Computed values

ZrTiSnS6 (space group R3) (+2% biaxial strain in the (0001) plane) was studied in r²SCAN+D3(BJ), where its atomic volume equals 22.3 Å³/atom.

Within r2SCAN, In$_{2}$Ga$_{3}$As$_{2}$Sb$_{3}$ (space group R3m) (+1.6% (0001) biaxial strain) is found to have an elastic strain energy of 5.056 meV per atom and an average in-plane stress (tensile positive) of 1.767 GPa.

Within rev-vdW-DF2, Pd$_{2}$Co$_{3}$In$_{3}$ (space group P$\bar{6}$2m) (keeping the Pd$_{2}$Au$_{3}$In$_{3}$ lattice) (remark: doubtful) is found to have an electronic DOS in a window of about ±0.2 eV centered on the Fermi energy of 1.094 states/eV per atom.

MgMn$_{2}$Hg$_{2}$Te$_{5}$ (space group Cm) (alternating spin-up and spin-down (010) planes) was studied in BEEF-vdW, where its highest spin magnetic moment among all atomic sites equals 4.226 μB.